{"compound": "SiO2 (100) surface", "space_group": "P21, No. 4", "system": "film 13.1 angstroms in thickness", "method": "revTPSS", "electron affinity χ [eV]": 4.54, "experiment": "SiO2 (amorphous): electron affinity = 0.9 eV (300 K, approximate)"}
{"compound": "BiSbSeTe2", "system": "neutral V(Te) defect (next to 2 Bi and 1 Sb) in a sheet, supercell size: 20 atoms", "method": "DFT (PBE)", "remark": "doubtful", "E_vac − E_VBM [eV]": 4.76}